Calculated properties

At the r2SCAN level, PdPt3In (Pnma) shows a volume of 15.9 Å³/atom.
At the r2SCAN level, MnRhZn4 (Immm) shows a states at the Fermi level per eV per atom of its element (Mn 3d) of 0.27, a states at the Fermi level per eV per atom of its element (Rh 4d) of 0.30 and a states at the Fermi level per eV per atom of its element (Zn 3d) of 0.005.
At the r2SCAN level, TiCrCo2 (P4/mmm) shows a magnetisation of 0.96 T and a spin polarisation at Fermi level of 61 %.
At the r2SCAN level, the 99Ru Mössbauer spectrum of RuCd2H6 (Fm-3m) shows an isomer shift against Ru metal (Ru) of -0.20 mm/s and a quadrupole coupling (Ru) of 0.00 mm/s.
According to r2SCAN, ZnInGaSe2S2 (P1) has a bulk over shear modulus of 1.79, a longitudinal sound speed of 3.98 km/s, a transverse sound speed of 2.25 km/s, a mean sound speed of 2.51 km/s, a Debye temperature of 257 K and a minimum lattice thermal conductivity of 0.56 W/(m K).
According to r2SCAN, Zr3Pd2In (P4/mmm) has an electrons per atom (filled shells, In 5p) of 2.3 and a band centre from the Fermi level (filled shells, In 5p) of -2.66 eV.
According to r2SCAN, Zr6BiSb (Pm-3) has an electrons per atom (filled shells, Zr 4d) of 3.2, a band centre from the Fermi level (filled shells, Zr 4d) of -1.49 eV, an electrons per atom (filled shells, Bi 6s) of 1.5, a band centre from the Fermi level (filled shells, Bi 6s) of -11.88 eV, an electrons per atom (filled shells, Bi 6p) of 3.5 and a band centre from the Fermi level (filled shells, Bi 6p) of -3.77 eV.
According to r2SCAN, Sc5HfZn4 (P4/mmm) has a shear modulus of 52.4 GPa, a Young's modulus of 130 GPa, a Poisson ratio of 0.24, a density of 5.68 g/cm³, a hydrostatic bulk modulus of 82.1 GPa and a universal anisotropy index of 1.0.
According to r2SCAN with spin–orbit coupling, C2H7O8PSr (P21/c) has a valence spin splitting of 0.00 meV, a valence spin splitting coefficient α of 0.00 eV Å, a conduction spin splitting of 0.00 meV and a conduction spin splitting coefficient α of 0.00 eV Å.
At the r2SCAN level, La2AuGa (P4/mmm) shows a calculated band gap of 0.00 eV.
According to r2SCAN+rVV10, BaYTe2 (R-3m) has a unscreened plasma energy of free electrons of 3.83 eV, a least unscreened plasma energy over polarisations of 3.54 eV, a lowest plasmon of 1.57 eV, a width of clear window above plasmon of 0.00 eV, a sunlight absorbed by an opaque piece of 63 % and a daylight through a 10 nm film of 88 %.
At the r2SCAN+U+rVV10 level, Rb2VCl4F (P4/mmm) shows a nearest neighbours (V–F) of 1.99 Å, a nearest neighbours (V–Cl) of 2.39 Å and a nearest neighbours (Rb–Cl) of 3.30 Å.
At the r2SCAN level, Ce2Ni2Zn (Immm) shows a field gradient Vzz (Ni) of 8.78 ×10²¹ V/m², a field gradient's asymmetry (Ni) of 0.10, a quadrupole coupling size (Ni) of 34.4 MHz, a highest NQR line (Ni) of 17.2 MHz, a field gradient Vzz (Zn) of 5.77 ×10²¹ V/m² and a field gradient's asymmetry (Zn) of 0.70.
According to r2SCAN, Cs2CuF6 (I4/mmm) has a magnetisation of 0.066 T.
According to r2SCAN, Y3RhIr2Zn3 (P-62m) has an electrons per atom (filled shells, Zn 3d) of 10 and a band centre from the Fermi level (filled shells, Zn 3d) of -7.26 eV.
According to r2SCAN, YAm2O6 (Immm) has a states at the Fermi level of 0.44 per eV per atom.